* GeSiO4 (P312): LAK (remark: doubtful: it includes the strain energy of another functional's geometry) formation enthalpy -2.38 eV/atom
* Mo₂W₂S₇Se (Pm, #6): PBE+D3(BJ) formation enthalpy -0.94 eV/atom
* Sn₃CdO₄ (Pmm2, #25): r²SCAN+rVV10 (remark: doubtful: it includes the strain energy of another functional's geometry) formation enthalpy -1.33 eV/atom
* LiHS (Pcca, #54): SevenNet-0 (machine-learned potential) formation enthalpy -0.79 eV/atom; vs lab value: LiHS (phase not stated): formation enthalpy -254.4 kJ/mol